Simulation summary

the Cu-decorated Σ3(110) twist GB in bcc-Mo (substituting for Mo, 2.37 solute atoms per nm²) was studied in r2SCAN + Landauer transport (remark: this method missed its lab check on pure metals' clean boundaries; may not be converged), where its solute-induced increase in specific grain boundary resistance equals 0.119 fΩ m², its RA product equals 0.879 fΩ m², its average probability of electron reflection equals 50.4 % and its area-normalised Landauer conductance, G/A equals 0.5734 ×10¹⁵ S/m².

interstitial O at the asymmetric 35.4° grain boundary (1 -4 1)/(-11 -4 5) (Σ27) in fcc Cu (site ranked 1 of 91 from the most stable by a learned potential, 1.23 solute atoms per nm²) was studied in LAK + Landauer transport (remark: the same calculation in r2SCAN missed its lab check on pure metals' clean boundaries), where its solute-induced increase in specific grain boundary resistance equals 0.147 fΩ m², its RA product equals 0.318 fΩ m², its average probability of electron reflection equals 26.4 % and its area-normalised Landauer conductance, G/A equals 0.8302 ×10¹⁵ S/m².

Within r2SCAN + Landauer transport, O at the (10-12)[1-210] symmetric tilt grain boundary in hcp Ru (interstitial, 2.92 solute atoms per nm²) (remark: this method missed its lab check on pure metals' clean boundaries; may not be converged) is found to have a solute-induced increase in specific grain boundary resistance of 0.034 fΩ m², a RA product of 0.578 fΩ m², an average probability of electron reflection of 50.1 % and an area-normalised Landauer conductance, G/A of 0.8677 ×10¹⁵ S/m².

Within r2SCAN + Landauer transport, sulfur at the Σ3 (111) coherent twin boundary with a [1-10] tilt axis in fcc rhodium (substituting for Rh, 3.2 solute atoms per nm²) (remark: this method missed its lab check on pure metals' clean boundaries; may not be converged) is found to have a solute-induced increase in specific grain boundary resistance of 0.253 fΩ m², a RA product of 0.327 fΩ m², an average probability of electron reflection of 42.0 % and an area-normalised Landauer conductance, G/A of 1.285 ×10¹⁵ S/m².

the Σ5 (210)[001] symmetric tilt GB in CsCl-type NiAl with Al on Ni sites (5.45 solute atoms per nm²) was studied in LAK + Landauer transport (remark: the same calculation in r2SCAN missed its lab check on pure metals' clean boundaries; the solute changed the boundary's structure; may not be converged), where its solute-induced increase in specific grain boundary resistance equals 0.269 fΩ m², its RA product equals 1.12 fΩ m², its average probability of electron reflection equals 53.2 % and its area-normalised Landauer conductance, G/A equals 0.4747 ×10¹⁵ S/m².